DFT results

B2 AgLi, [110] axis strained uniaxially by -2% by PBEsol → ρ 6.364 g/cc, mean NN distance 2.681 angstrom, shortest bond length from Ag to its first coordination sphere 2.681 angstrom, longest Ag–neighbour distance in the first coordination sphere 2.700 angstrom, mean ε<sub>trans</sub> 0.853 %; vs experiment: unstrained AgLi (CsCl type, Pm-3m): density 5.99 g/cm³
Cd<sub>2</sub>O<sub>8</sub>Sn<sub>3</sub> [C2/m, no. 12] by PBEsol → ρ 6.609 g/cc, mean NN distance 2.089 angstrom, lattice parameter along the a axis 10.84 angstrom, b lattice parameter 6.320 angstrom, unit-cell parameter c 5.415 angstrom, angle β between the conventional lattice vectors a and c 106.1 degrees